- gas-phase reaction SeH2 → SeH + H: a collision-limit estimate on ωB97M-V//PBE0-D3(BJ) (remark: not checked against measurements) log10 of an upper bound on the high-pressure rate constant in s⁻¹ (200 °C) -19.7, log10 of an upper bound on the high-pressure rate constant in s⁻¹ (300 °C) -13.5, log10 of an upper bound on the high-pressure rate constant in s⁻¹ (400 °C) -9.1
- aqueous cleavage of the Sb-O bond of Sb(OH)2-OSb(OH)2 (a cluster model of the native oxide of a III-V compound of Sb) by H2O2 (keeping its O-O bond), with 3 extra explicit water molecules and 1 M etchant, via an associative route: ωB97M-V/C-PCM//B3LYP-D4 (remark: this method missed its lab check; no saddle was found, so a constrained structure stands in for it) Gibbs energy of the second transition state relative to the separated reactants (Sb-O breaks, 25 °C) 41.8 kJ/mol
- amorphous TiO2 with 4.1×10¹⁴ OH/cm², reaction O-H* + MoO2Cl2 → O-MoO2Cl* + HCl at a full inhibitor layer of 3-hexyne (bound by hexyne + H* → C6H11*; 2.7 per nm²), surface cell area 1.46 nm²: r2SCAN+rVV10 (remark: not checked against measurements; one patch of a glass that a learned potential made) reaction energy (from the separated reactants to the adsorbed products) -0.48 eV
- wz-AlN with a cation-site In concentration of 33.3%, stress-free, single Al32In16N48 special quasirandom structure, collective polarization reversal through the hexagonal-BN-like intermediate: HSE06 on r2SCAN+rVV10 geometries (remark: not checked against measurements) switching barrier 350.5 meV per formula unit